DFT results

monoclinic PtCuZn₃ (C2/c), (001) surface, 4.3 Å film by HISS => calculated energy gap 0.00 eV
tetragonal Nb₂Co₂GaSb (I4̄2d), (110) surface, 8.2 Å film by LDA => calculated energy gap 0.00 eV
NbPo2H (R3m) by rVV10 => calculated energy gap 0.46 eV
orthorhombic CsRb₂MgBr₅ (Immm), (100) surface, 7.9 Å film by HSE06 => calculated energy gap 4.02 eV